Calculated properties

Ti8Al4CN3 [P-3m1], (0001) surface by DFT-r2SCAN -> surface energy γ 2.28 J/m2
pyrite-type zinc diselenide by DFT-r2SCAN -> ρ_calc 5.91 g/cm^3, energy above the convex hull of competing phases 135 meV/atom, crystal binding energy relative to isolated atoms 2.61 eV/atom